Si3N4/GaN (polar faces), N atom (bonded to 3 Ga at 1.84 to 1.85 Å; 0.9 Å into the GaN from the interface at the N face (000-1) of GaN) in a stack / PBEsol ΔSCF on HSE06 geometries (remark: atoms' shifts narrowly missed their lab check; one small model of the interface) / nitrogen 1s binding energy minus its average over the interior of the GaN -1.06 eV / initial-state N 1s binding-energy shift with respect to the average line position in the GaN interior -1.16 eV / total minus initial-state N 1s core-level shift (both relative to the mean line inside the GaN) 0.10 eV
F/a-HfO2 at 6.7 F atoms nm⁻², N atom (bonded to 2 C and Si, and to Hf of the surface) of intact adsorbed SiMe3(NMe2), adsorption density 0.84 nm⁻² / PBEsol ΔSCF on r²SCAN+rVV10 geometries (remark: not checked against measurements; one small patch, and a learned potential made the glass; the surface is metastable, as it has a lower form) / N 1s core-level shift relative to N bonded to 2 C and one Si in gas-phase SiMe3(NMe2) 1.04 eV
hydroxylated monoclinic ZrO2(-111), with 4.5 bridging OH per nm², N atom (in C6H6N; bonded to H and C, and to Zr of the surface) of the adsorbed product of the step OH* + aniline → NHPh* + H2O, coverage 0.75 per nm² / r²SCAN ΔSCF on r²SCAN+rVV10 geometries (remark: not checked against measurements; the product may have lower forms) / N 1s binding energy shift relative to N bonded to 2 H and C in gas-phase aniline -3.31 eV / initial-state part of the N 1s shift (relative to N bonded to 2 H and C in gaseous aniline) -1.09 eV / final-state (screening) part of the N 1s shift (relative to N bonded to 2 H and C in gaseous aniline) -2.22 eV
adsorbate-free Ir (111) facet, N atom (bonded to 3 F, and to Ir of the surface) of intact adsorbed NF3, adsorption density 0.98 nm⁻² / PBEsol ΔSCF on r²SCAN+rVV10 geometries (remark: not checked against measurements; at best metastable, as a reacted form is lower) / N 1s CLS relative to N coordinated to 3 F in an isolated NF3 molecule, with the pre-adsorption surface work function added -3.56 eV
adsorbate-free Mo (110) facet, N atom (bonded to 2 C and Zr, and to Mo of the surface; one of 3 alike) of intact adsorbed ZrCp(NMe2)3, adsorption density 0.89 nm⁻² / PBEsol ΔSCF on r²SCAN+rVV10 geometries (remark: not checked against measurements) / N 1s CLS vs. N bonded to 2 C and Zr in gaseous tris(dimethylamido)cyclopentadienylzirconium(IV), aligned to the vacuum level by adding the adsorbate-free slab's work function 0.63 eV
GaN, Y_Ga center, charge 0, atom: N with 3 Ga at 1.91 to 1.92 Å and 1 Y at 2.18 Å, 2.2 Å from the defect / PBEsol ΔSCF on r²SCAN geometries (remark: such values missed their lab check) / ΔE_B(N 1s) relative to the perfect crystal -0.56 eV
pristine am-InGaZnO4 surface, N atom (bonded to 2 C and Si) of intact adsorbed SiH(NMe2)3, adsorption density 0.86 nm⁻² / HSE06 ΔSCF on r²SCAN+rVV10 geometries (remark: not checked against measurements; one small patch, and a learned potential made the glass; at best metastable, as a reacted form is lower; a bond of the surface opens) / N 1s binding energy shift with respect to N bound to 2 C and one Si in gaseous tris(dimethylamino)silane 0.45 eV
Al0.25Ga0.75N coherently grown on (0001)-oriented GaN, N atom (bonded to 1 Al at 1.90 Å and 3 Ga at 1.96 Å; 1.0 Å into the Al0.25Ga0.75N from the interface at the Ga face (0001) of GaN) in a stack / r²SCAN ΔSCF on HSE06 geometries (remark: atoms' shifts narrowly missed their lab check; one small model of the interface; the alloy is an ordered stand-in; includes this model's interface dipole) / nitrogen 1s binding energy minus its average over the interior of the GaN 0.01 eV
HfZrO4 (Pc), V_O-N_O associate, polar orthorhombic phase, Hf and Zr in alternate (001) planes, charge +1, on the O site with 2 Hf at 2.04 to 2.13 Å and 1 Zr at 2.17 Å and the O site with 2 Hf at 2.13 to 2.25 Å and 2 Zr at 2.13 to 2.26 Å, atom: N with 2 Hf at 2.06 to 2.26 Å, 2 Zr at 2.13 to 2.23 Å and 3 O at 2.59 to 2.67 Å, part of the defect / r²SCAN ΔSCF (remark: such values missed their lab check) / ΔE_B(N 1s) relative to N_O (q = -1) 0.69 eV / initial-state component of the N 1s XPS chemical shift, referenced to nitrogen substituting for oxygen in the -1 charge state 0.76 eV / final-state component of the N 1s CLS (vs. N_O with q = -1) -0.07 eV
hydroxylated α-Al2O3(0001) (15.3 bridging OH/nm²), N atom (in NH2; bonded to 2 H, and to O of the surface; accepting an H bond from O) of reacted NH (turned into NH2 (with H from the slab, on O)), adsorption density 0.73 nm⁻² / r²SCAN ΔSCF on r²SCAN+rVV10 geometries (remark: not checked against measurements; other products may be lower) / N 1s binding energy shift relative to N bonded to 3 H in gas-phase NH3 -0.99 eV / initial-state N 1s chemical shift referenced to N bonded to 3 H atoms in the free NH3 molecule 1.04 eV / N 1s final-state shift (screening part only) vs. N bonded to 3 H in NH3(g) -2.03 eV
amorphous SiO2 with 4.1 Si-CH3 groups/nm², N atom (in a molecule with no bond to the surface; bonded to H, N and C; donating an H bond to O) of intact adsorbed benzotriazole, adsorption density 0.69 nm⁻² / PBEsol ΔSCF on r²SCAN+rVV10 geometries (remark: not checked against measurements; one small patch, and a learned potential made the glass) / core-level N 1s binding-energy shift (relative to N bonded to H, C and N in gaseous benzotriazole) -1.54 eV
AlN, As_Al center, charge -2, atom: N with 3 Al at 1.84 to 1.88 Å and 1 As at 2.02 Å, 2.0 Å from the defect / r²SCAN ΔSCF (remark: such values missed their lab check) / ΔE_B(N 1s) relative to the perfect crystal -1.22 eV / initial-state term of ΔE_B(N 1s) (defective minus perfect crystal) -0.74 eV / final-state term of the N 1s CLS (referenced to the defect-free bulk) -0.48 eV
beta-Si3N4 (P6_3/m), V_N-Ge_Si associate, charge -1, on the N site with 3 Si at 1.73 to 1.74 Å, atom: N with 2 Si at 1.69 to 1.70 Å and 1 Ge at 1.89 Å, 1.9 Å from the defect / PBEsol ΔSCF on r²SCAN geometries (remark: such values missed their lab check) / N 1s core-level shift relative to the same site in the perfect crystal -1.04 eV / N 1s BE shift referenced to the mean over N sites in the pristine host -1.32 eV
Si3N4 on Si(001), N atom (bonded to 2 Si at 1.63 to 1.65 Å with an angle of 127°; 0.0 Å from the defect's centre; 0.3 Å into the amorphous Si3N4 from the interface) at an N dangling bond (backed by two Si) (charge -1; 0.3 Å into the amorphous Si3N4 from the interface) in a stack / HSE06 ΔSCF (remark: atoms' shifts narrowly missed their lab check; one small model of the interface) / N 1s core-electron binding energy shift (ΔCEBE), zeroed at the interior average of the amorphous Si3N4 film without the defect -2.63 eV
2H-WSe2 (P63/mmc), N on Se's site next to a vacancy of Se, 2H polytype, at the measured lattice, charge -1, atom: N with 3 W at 1.99 to 2.05 Å, part of the defect / r²SCAN ΔSCF (remark: such values missed their lab check; the ground state's spin is unsure) / ΔE_B(N 1s) relative to N_Se (q = -1) 0.12 eV / initial-state component of the N 1s XPS chemical shift, referenced to nitrogen substituting for selenium in the -1 charge state 0.15 eV / final-state component of the N 1s CLS (vs. N_Se with q = -1) -0.03 eV
Si(100)-(2×1), with one H on each dimer atom, N atom (in C4H13N2Si; bonded to 2 C and Si; one of 2 alike) of the adsorbed product of the step Si-H* + SiH(NMe2)3 → Si-SiH(NMe2)2* + HNMe2, coverage 0.85 per nm² / PBEsol ΔSCF on r²SCAN+rVV10 geometries (remark: not checked against measurements; the product may have lower forms) / N 1s binding energy shift with respect to N bound to 2 C and one Si in gaseous tris(dimethylamino)silane -0.89 eV
BN (F-43m), C on N's site, charge -1, atom: N with 4 B at 1.54 to 1.59 Å, 2.6 Å from the defect / r²SCAN ΔSCF (remark: such values missed their lab check) / ΔE_B(N 1s) relative to the perfect crystal -0.83 eV / initial-state term of ΔE_B(N 1s) (defective minus perfect crystal) -0.82 eV / final-state term of the N 1s CLS (referenced to the defect-free bulk) -0.01 eV
adsorbate-free Ru (0001) facet, N atom (bonded to 3 F, and to Ru of the surface) of intact adsorbed NF3, adsorption density 0.99 nm⁻² / RPBE ΔSCF on r²SCAN+rVV10 geometries (remark: not checked against measurements; at best metastable, as a reacted form is lower) / N 1s CLS relative to N coordinated to 3 F in an isolated NF3 molecule, with the pre-adsorption surface work function added -4.81 eV
Al2O3 on Al0.25Ga0.75N(0001), N atom (bonded to 1 Al at 1.87 Å and 3 Ga at 1.94 to 1.97 Å; 3.3 Å from the defect's centre; 6.1 Å into the Al0.25Ga0.75N from the interface at the N face (000-1) of Al0.25Ga0.75N) at an N vacancy (charge 0; spin moment 1 μB; 6.1 Å into the Al0.25Ga0.75N from the interface at the N face (000-1) of Al0.25Ga0.75N) in a stack / PBEsol ΔSCF on HSE06 geometries (remark: atoms' shifts narrowly missed their lab check; one small model of the interface; the glass has partly ordered; the mean of any spin-split line) / N 1s BE shift vs. the same atom without the defect -0.27 eV
bare NiSi(010), in the setting Pnma, whose b is the shortest axis, N atom (bonded to 2 Si and 2 Ni of the surface) of reacted NO (split into N (on Ni and Si) and O (on Si)), coverage 0.89 per nm² / RPBE ΔSCF on r²SCAN+rVV10 geometries (remark: not checked against measurements; the thin slab distorts; the surface is metastable, as it has a lower form; other products may be lower) / N 1s CLS relative to N coordinated to 3 H in an isolated NH3 molecule, with the pre-adsorption surface work function added -4.36 eV
clean C54-TiSi2(001), N atom (bonded to H, C and N, and to Ti of the surface) of intact adsorbed benzotriazole, adsorption density 0.64 nm⁻² / PBEsol ΔSCF on r²SCAN+rVV10 geometries (remark: not checked against measurements; the thin slab distorts; the surface is metastable, as it has a lower form) / core-level N 1s binding-energy shift (relative to N bonded to H, C and N in gaseous benzotriazole, after adding the adsorbate-free surface's work function) -2.36 eV